LDA predicts that Co₂NiRuSi₈ (No. 123) (remark: doubtful: it includes the strain energy of another functional's geometry) has an enthalpy of formation of -0.50 eV per atom. PET-OMat-S (machine-learned potential) predicts that Bi₂CaZr (No. 166) (uniaxially strained by -1.2% along [11̄00]) (remark: without LO-TO splitting) has a highest phonon wavenumber at q = 0 (without LO–TO splitting) of 173 1/cm. SevenNet-0 (machine-learned potential) gives N₂TiZr (No. 51) an enthalpy of formation of -1.63 eV per atom. LDA gives BaCu₂Sr (No. 123) an enthalpy of formation of 0.22 eV per atom. PBEsol predicts that CoPt₂Sc₃ (No. 123) has an a of 3.209 Å, a c-axis lattice parameter of 9.599 Å, a theoretical density of 9.811 g cm⁻³, a mean nearest-neighbor separation of 2.759 Å and an average bond length from Pt to its 8 closest atoms of 2.806 Å. PBEsol gives IrW₇ (No. 200) (remark: without LO-TO splitting) a highest phonon wavenumber at q = 0 (without LO–TO splitting) of 254 1/cm. PBEsol+SOC gives MnPbSr₂Te₄ (No. 10) a maximum site-projected spin moment of 4.349 μB and a largest orbital moment magnitude on any atom of 0.026 μB. HSE12s gives CaF₆Pd (No. 225) (remark: without LO-TO splitting) a highest phonon wavenumber at q = 0 (without LO–TO splitting) of 671 1/cm. MACE-MPA-0 (machine-learned potential) gives CrMo₂V₂ (No. 107) a highest phonon frequency at q = 0 for the cell used in the calculation of 309.8 1/cm and an enthalpy of mixing ΔH_mix from the I4/mmm end members V₂Cr₃ and V₂Mo₃ of 28.80 meV/atom. PBEsol predicts that Co₃Fe₂Pt (No. 99) (remark: doubtful: it relaxed to a cell whose proportions differ from the given one's by over 8%) has a transverse sound velocity v_t of the polycrystalline aggregate of 2.816 km s⁻¹ and a Debye temperature (elastic) of 414.4 K. PET-OMAD-S (machine-learned potential) gives Ge₃O₈Si (No. 71) a mean atomic volume of 9.0 Å^3/atom. PBEsol+DMFT predicts that AsHf₂PRh₂ (No. 115) has a largest lasting magnetic moment of any d shell in the paramagnetic regime of 0.032 μB and a maximum instantaneous local moment of a d shell of 1.186 μB. r2SCAN gives Al₆PSb₅ (No. 156) a lowest q = 0 optical phonon frequency ν_opt (minus sign if imaginary) of 34.99 1/cm, an isotropic average of the lattice thermal conductivity tensor at room temperature of 25.48 W/(m·K), a basal-plane (⊥ c) lattice thermal conductivity at room temperature of 29.31 W/(m·K) and an isotopically pure lattice thermal conductivity κ_pure at room temperature, averaged over x, y and z of 26.07 W/(m·K). HSE06+BSE predicts that AlNbO4 (F-43m) (at 4 GPa) (remark: doubtful: the reference from which the result counts may be unsound) has a lowest direct exciton binding energy of 2.801 eV. LDA predicts that Hf₃Nb₅Ru₄ (No. 139) has a density of states within about 0.4 eV of the Fermi energy of 0.840 states/eV per atom. PET-OMAD-S (machine-learned potential) gives SrScRu2Ge2 (P4mm) a mean atomic volume of 20.5 Å^3/atom. AM05 gives Mn3Si (Fm-3m) a computed VBM–CBM gap of 0.00 eV. Experimentally, it has a band gap of 0 eV (metallic, no gap). r2SCAN gives galena (PbS) (Fm-3m) a polycrystalline longitudinal sound velocity of 3.685 km s⁻¹, a transverse sound velocity v_t of the polycrystalline aggregate of 2.082 km s⁻¹ and a Debye temperature (elastic) of 230.8 K. Experiment gives it a longitudinal speed of sound of 3450 m/s (300 K, ultrasonic pulse-echo), a transverse speed of sound of 1840 m/s (cubic, 298 K) and a Debye temperature of 227 K (cubic, single crystal). rVV10 predicts that S₄Se₂Ti₃ (No. 12) (at p = 1 GPa) has a density of states within about 0.2 eV of the Fermi energy of 0.229 states/eV per atom. PBEsol gives C₃GeSi₃Sn (No. 38) a lowest q = 0 optical phonon frequency ν_opt (minus sign if imaginary) of 93.53 1/cm. HISS predicts that Al₄RuTi (No. 38) has a computed VBM–CBM gap of 0.00 eV. PBE0 predicts that Al3Ga2As5 (Imm2) (remark: without LO-TO splitting) has a highest phonon wavenumber at q = 0 (without LO–TO splitting) of 372 1/cm. HISS gives AgAlTe₄Zn₂ (No. 121) (remark: without LO-TO splitting) a highest phonon wavenumber at q = 0 (without LO–TO splitting) of 324 1/cm. HSE06 gives Zr2CdN (Cmcm) a computed VBM–CBM gap of 0.00 eV.